fcc lanthanum (Fm-3m)
functional: PET-OMat-S (machine-learned potential)
Hill-averaged shear modulus GH: 11.11 GPa
polycrystalline Young's modulus (Hill): 28.40 GPa
elastic stiffness constant C11: 30.52 GPa
elastic stiffness constant C12: 16.71 GPa
elastic stiffness constant C44: 15.29 GPa
experiment: C11 34.5 GPa (fcc, single crystal, 298 K, metastable fcc phase), C12 20.4 GPa (fcc, single crystal, 298 K, metastable fcc phase), C44 18 GPa (fcc, single crystal, 298 K, metastable fcc phase); La (P63/mmc): Young's modulus 37.9 GPa; La (dhcp, P63/mmc): shear modulus 14.9 GPa